Simulation summary

Zr-Au-Al compound ZrAuAl₂ (Cmcm, no. 63) by GGA-PBEsol => calculated band gap E_g 0.00 eV
Ir-Co compound Ir₄Co₅ (I4/mmm, no. 139), (1 1 0) face, film thickness 11.0 Å by HISS => calculated band gap E_g 0.00 eV
barium strontium magnesium arsenide BaSrMgAs₂ (Cmc2₁, no. 36), (1 0 0) face, film thickness 9.0 Å by N12-SX => calculated band gap E_g 1.16 eV
calcium ruthenium carbide CaRuC (P4/nmm, no. 129) by DFT-LDA => calculated band gap E_g 0.00 eV
titanium niobium carbide Ti₃Nb₂C₄ (C2/m, no. 12), (0 0 1) face, film thickness 6.5 Å by DFT-LDA => calculated band gap E_g 0.00 eV
Ba6Sr2Pd (Fm-3m), (111) surface, 14.4 Å film by HSE => calculated band gap E_g 0.00 eV
FrZnBi (P-6m2), (11-20) surface, 4.7 Å film by GGA-PBEsol => calculated band gap E_g 1.01 eV
calcium ruthenium oxide CaRuO₃ (Pnma, no. 62), (0 0 1) face, film thickness 10.6 Å by GGA-PBEsol => calculated band gap E_g 0.00 eV [lab value: bulk CaRuO3 (Pnma): band gap = 0 eV (a metal, no gap)]